- (2×1)-reconstructed Si(100) carrying one Br on every dimer atom, etch step Br2(g) → Br (near the surface, with no covalent bond to it) + Br (on its neighbour Si), with none of the surface's bonds parted, where Br isn't free, but shares its unpaired electron with Br, 2.9 Å away (the first reaction of Br2 near the Si-Si back bond of (*Si)2(*SiBr)SiBr), 1.18 nm² cell: r²SCAN+rVV10 (remark: a structure isn't fully relaxed) difference in zero-point vibrational energy between the product and the separated reactants -0.01 eV